Simulation summary

a single gas-phase pair of neutral Se and Sb atoms (spin treatment: unrestricted, state: lowest found) was studied in scalar-relativistic r2SCAN, where its spin-squared expectation value ⟨S²⟩ at 0.7 Å equals 3.76, its spin-squared expectation value ⟨S²⟩ at 0.8 Å equals 0.77, its spin-squared expectation value ⟨S²⟩ at 0.9 Å equals 0.76, its spin-squared expectation value ⟨S²⟩ at 1 Å equals 0.76, its spin-squared expectation value ⟨S²⟩ at 1.1 Å equals 0.76 and its spin-squared expectation value ⟨S²⟩ at 1.2 Å equals 0.76.
the dissociation of Al(iPr-AMD)(CH3)2* into Al(CH3)2* and iPr-AMD* on the Al/Ni-terminated NiAl(110) surface (iPr-amd: N,N'-diisopropylacetamidinate) was studied in RPBE//rev-vdW-DF2 (remark: the reactant is unbound in this method, so this means little), where its forward barrier Ea,fwd, referenced to the adsorbed reactant equals 1.03 eV.
Within r2SCAN+rVV10//rev-vdW-DF2, SiH3CH2CHCH2* → CH2CHCH2* + SiH3* over the Si-terminated (011) facet of PtSi (b < a < c) (remark: not checked against measurements) is found to have a ΔE_rxn (species adsorbed separately) of -0.67 eV.
Within HISS, Ge on N's site in wurtzite GaN (P63mc) (net spin 2 μB at charge +1 and 1 μB at charge 0) (remark: the carrier changes its orbital on the way; such barriers missed their lab check, and real ones can be far lower) is found to have a Marcus barrier height for electron trapping at the defect with charge +1 of 1.37 eV and a ΔEb for h⁺ capture (Marcus), initial charge state 0 of 0.44 eV.
Within HSE06, As on Si's site next to a vacancy of O in alpha-quartz SiO2 (P3221) (charge 0, spin 1/2, about C1 symmetry, nucleus: As with 3 O at 1.77 to 1.78 Å, part of the defect, 2.93 Å from the atom with the most spin) (remark: the isotropic part lacks core polarization; in a test radical the isotropic part was over 25% off the all-electron value) is found to have a ⁷⁵As isotropic hyperfine coupling constant a_iso of 1700 MHz and an axial component T of the As-75 hyperfine tensor (A∥ = a_iso + 2T) of 43.4 MHz.
Within r2SCAN (VASP), Si_As at the (110) APB in GaAs (F-43m) (after a lateral shift from the ideal structure, charge state -1) (remark: not checked against measurements) is found to have an E_seg at the site nearest the fault plane, negative for binding of -0.417 eV.
the gas-phase dissociative ionization e⁻ + SiH2(py) → SiH2 + pyridine⁺ + 2 e⁻ (py: pyridine) was studied in r2SCAN-D4//ωB97X-D3(BJ) (remark: not checked against measurements), where its reaction threshold energy from thermochemistry at 0 K equals 10.35 eV.
Hf on W's site in 2H-WS2 (P63/mmc) was studied in DD-RSH-CAM (remark: spin-orbit coupling matters here, and is left out; less sure for a partly filled d or f shell), where its charge-state transition level (0/−1) referenced to the VBM equals 0.27 eV, its charge-state transition level (0/−1) under the CBM equals 1.35 eV, its charge-state transition level (−1/−2) referenced to the VBM equals 0.79 eV and its charge-state transition level (−1/−2) under the CBM equals 0.83 eV.
Within r²SCAN, Be-doped m-HfO2 (P21/c), 3.12 cat% Be, with 1.56% compensating O vacancies (polar-phase (001) in-plane lattice, ε∥ = 0%, this phase in its lowest-energy epitaxial orientation, single quasirandom Hf31BeO63 supercell) (remark: not checked against measurements) is found to have a computed band gap Eg (counting any defect levels) of 4.25 eV.
The reaction [C2H3O2]* + MoO2Cl2 → Cl* + [C2H3O2]MoO2Cl* at a full inhibitor layer of acetic acid (bound by AcOH → C2H3O2* + ½ H2; 7.4 per nm²), less one molecule per cell, on bare W(110) (1.48 nm² cell) was studied in r2SCAN+rVV10 (remark: not checked against measurements; from a constrained structure, not a true saddle), where its ETS relative to the separated reactants equals -0.12 eV and its activation energy Ea referenced to the adsorbed state equals 1.48 eV.
thermal ALD of TiAl on Al-terminated γ-TiAl(110) from TiCl4, then AlH3(N(CH3)3) (doses: 10 Pa for 2 s then 100 Pa for 10 s, with 5 s purges) was studied in a mean-field microkinetic model on optB88-vdW//rev-vdW-DF2 (worse than guessing on published processes) (remark: this model missed its lab check; some by-products' volatility is assumed; saturation is unsure, as dense layers rebuild the surface; no growth of TiAl, with solid TiH2 favoured; that may be false, as this functional puts deposition too far uphill), where its net GPC (Al, 100 °C) equals 0.00 atoms/nm² and its net GPC (Ti, 100 °C) equals 0.00 atoms/nm².
the pre-reaction complex of the gas-phase ligand exchange NbBr5 + SiH3N(CH3)2 → Nb(N(CH3)2)Br4 + SiH3Br (singlet state) was studied in ωB97M-V//ωB97X-D3(BJ) (remark: not checked against measurements), where its H_rel (298 K, separated reactants as zero) equals -68.3 kJ/mol.
the H2O + Si(OH)3(SiH3) reaction yielding Si(OH)4 + SiH4 in water (1 mol dm⁻³ in pure water, undissociated forms, no explicit solvent) was studied in DLPNO-CCSD(T)/CBS//B3LYP-D4 plus ωB97M-V/SMD solvation (remark: checked against only a few measurements), where its free energy of reaction ΔGr (T = 25 °C) equals -125.7 kJ/mol.
Within r²SCAN, a Ga atom (bonded to 5 O; 3.98 Å from the defect) at interstitial H (charge +1; as a hydroxyl; nearest metals Ga at 2.3 Å, Ga at 2.3 Å, Ga at 2.8 Å, Ga at 2.8 Å and Ga at 3.2 Å) in Ga2O3 in the amorphous state (remark: such values missed their lab check; a learned potential made the glass) is found to have a ⁷¹Ga C_Q of 18.2 MHz and a quadrupole asymmetry parameter η of 0.81.
the bond scission of adsorbed MoO2Cl that gives MoO2* and Cl* on molybdenum (111) was studied in rev-vdW-DF2, where its d(Mo–Cl) at the transition state for the bond being cleaved equals 3.59 Å, its abs(ν_imag) at the TS, rigid slab equals 48 cm-1, its q_ads(TS), net Bader charge equals -1.99 e and its ZPE correction to Ea,fwd equals -0.02 eV.
Within r2SCAN molecular dynamics, a recoiling Ge atom in SiGe (F-43m) (bonded to 4 Si, 144-atom cell at 0 K, kicked about 3° off [100], 52° from pointing at a bonded neighbour, on a line that passes 1.8 Å from the Si atom 4.2 Å ahead) (remark: not checked against measurements) is found to have a stored defect energy after relaxation (17.2 eV PKA) of 6.85 eV.